| compound | system | functional | remark | result |
|---|---|---|---|---|
| gaseous Y(NMe2)3 | name: tris(dimethylamido)yttrium | binary-encounter-Bethe (BEB) theory on G0W0 levels//ωB97X-D3(BJ) | not checked against measurements | Maxwellian electron-impact ionization rate coefficient at T$_e$ = 2 eV 1.8e-15 m³/s; Maxwellian electron-impact ionization rate coefficient at T$_e$ = 3 eV 1e-14 m³/s; Maxwellian electron-impact ionization rate coefficient at T$_e$ = 5 eV 5.4e-14 m³/s; Maxwellian electron-impact ionization rate coefficient at T$_e$ = 10 eV 2.4e-13 m³/s |
| gaseous NHF | name: fluorohydridonitrogen | binary-encounter-Bethe (BEB) theory on G0W0 levels//ωB97X-D3(BJ) | not checked against measurements | Maxwellian electron-impact ionization rate coefficient at T$_e$ = 2 eV 2.1e-17 m³/s; Maxwellian electron-impact ionization rate coefficient at T$_e$ = 3 eV 2.6e-16 m³/s; Maxwellian electron-impact ionization rate coefficient at T$_e$ = 5 eV 2.3e-15 m³/s; Maxwellian electron-impact ionization rate coefficient at T$_e$ = 10 eV 1.6e-14 m³/s |
| gaseous SnCl4(py) | name: tetrachloro(pyridine)tin | binary-encounter-Bethe (BEB) theory on Hartree-Fock orbitals with an ωB97M-V threshold | not checked against measurements | Maxwellian electron-impact ionization rate coefficient at T$_e$ = 2 eV 4.9e-16 m³/s; Maxwellian electron-impact ionization rate coefficient at T$_e$ = 3 eV 4.6e-15 m³/s |
| gaseous SiH2(PMe3) | name: dihydrido(trimethylphosphine)silicon | binary-encounter-Bethe (BEB) theory on G0W0 levels//ωB97X-D3(BJ) | not checked against measurements | Maxwellian electron-impact ionization rate coefficient at T$_e$ = 2 eV 1.4e-15 m³/s; Maxwellian electron-impact ionization rate coefficient at T$_e$ = 3 eV 7.6e-15 m³/s; Maxwellian electron-impact ionization rate coefficient at T$_e$ = 5 eV 3.7e-14 m³/s; Maxwellian electron-impact ionization rate coefficient at T$_e$ = 10 eV 1.6e-13 m³/s |
| gaseous WO2(OH)(OtBu) | name: (tert-butoxo)(hydroxo)dioxotungsten | binary-encounter-Bethe (BEB) theory on G0W0 levels//ωB97X-D3(BJ) | not checked against measurements | Maxwellian electron-impact ionization rate coefficient at T$_e$ = 2 eV 2.6e-16 m³/s; Maxwellian electron-impact ionization rate coefficient at T$_e$ = 3 eV 2.8e-15 m³/s; Maxwellian electron-impact ionization rate coefficient at T$_e$ = 5 eV 2.2e-14 m³/s; Maxwellian electron-impact ionization rate coefficient at T$_e$ = 10 eV 1.3e-13 m³/s |
| gaseous Ti(O)H2 | name: dihydridooxotitanium | binary-encounter-Bethe (BEB) theory on G0W0 levels//ωB97X-D3(BJ) | not checked against measurements | Maxwellian electron-impact ionization rate coefficient at T$_e$ = 2 eV 1.7e-16 m³/s; Maxwellian electron-impact ionization rate coefficient at T$_e$ = 3 eV 1.5e-15 m³/s; Maxwellian electron-impact ionization rate coefficient at T$_e$ = 5 eV 9.8e-15 m³/s; Maxwellian electron-impact ionization rate coefficient at T$_e$ = 10 eV 4.8e-14 m³/s |
| gaseous Te(iPr)2 | name: diisopropyltellurium | binary-encounter-Bethe (BEB) theory on G0W0 levels//ωB97X-D3(BJ) | not checked against measurements | Maxwellian electron-impact ionization rate coefficient at T$_e$ = 2 eV 1.5e-15 m³/s; Maxwellian electron-impact ionization rate coefficient at T$_e$ = 3 eV 8.4e-15 m³/s; Maxwellian electron-impact ionization rate coefficient at T$_e$ = 5 eV 4.3e-14 m³/s; Maxwellian electron-impact ionization rate coefficient at T$_e$ = 10 eV 1.9e-13 m³/s |
| gaseous GaO(OH) | name: hydroxooxogallium | binary-encounter-Bethe (BEB) theory on G0W0 levels//ωB97X-D3(BJ) | not checked against measurements | Maxwellian electron-impact ionization rate coefficient at T$_e$ = 2 eV 1.5e-16 m³/s; Maxwellian electron-impact ionization rate coefficient at T$_e$ = 3 eV 1.3e-15 m³/s; Maxwellian electron-impact ionization rate coefficient at T$_e$ = 5 eV 8.4e-15 m³/s; Maxwellian electron-impact ionization rate coefficient at T$_e$ = 10 eV 4.4e-14 m³/s |
| gaseous IrH(CO)3 | name: tricarbonylhydridoiridium | binary-encounter-Bethe (BEB) theory on G0W0 levels//ωB97X-D3(BJ) | not checked against measurements | Maxwellian electron-impact ionization rate coefficient at T$_e$ = 2 eV 6.1e-16 m³/s; Maxwellian electron-impact ionization rate coefficient at T$_e$ = 3 eV 4e-15 m³/s; Maxwellian electron-impact ionization rate coefficient at T$_e$ = 5 eV 2.3e-14 m³/s; Maxwellian electron-impact ionization rate coefficient at T$_e$ = 10 eV 1.1e-13 m³/s |
| gaseous Bi(OMe)3 | name: trimethoxobismuth | binary-encounter-Bethe (BEB) theory on G0W0 levels//ωB97X-D3(BJ) | not checked against measurements | Maxwellian electron-impact ionization rate coefficient at T$_e$ = 2 eV 4.4e-16 m³/s; Maxwellian electron-impact ionization rate coefficient at T$_e$ = 3 eV 3.7e-15 m³/s; Maxwellian electron-impact ionization rate coefficient at T$_e$ = 5 eV 2.4e-14 m³/s; Maxwellian electron-impact ionization rate coefficient at T$_e$ = 10 eV 1.3e-13 m³/s |
| gaseous IrO2H2 | name: dihydridodioxoiridium | binary-encounter-Bethe (BEB) theory on G0W0 levels//ωB97X-D3(BJ) | not checked against measurements | Maxwellian electron-impact ionization rate coefficient at T$_e$ = 2 eV 1.4e-16 m³/s; Maxwellian electron-impact ionization rate coefficient at T$_e$ = 3 eV 1.3e-15 m³/s; Maxwellian electron-impact ionization rate coefficient at T$_e$ = 5 eV 9.8e-15 m³/s; Maxwellian electron-impact ionization rate coefficient at T$_e$ = 10 eV 5.6e-14 m³/s |
| gaseous Hf(OiPr)3 | name: triisopropoxohafnium | binary-encounter-Bethe (BEB) theory on G0W0 levels//ωB97X-D3(BJ) | not checked against measurements | Maxwellian electron-impact ionization rate coefficient at T$_e$ = 2 eV 1.8e-15 m³/s; Maxwellian electron-impact ionization rate coefficient at T$_e$ = 3 eV 9.9e-15 m³/s; Maxwellian electron-impact ionization rate coefficient at T$_e$ = 5 eV 5.4e-14 m³/s; Maxwellian electron-impact ionization rate coefficient at T$_e$ = 10 eV 2.6e-13 m³/s |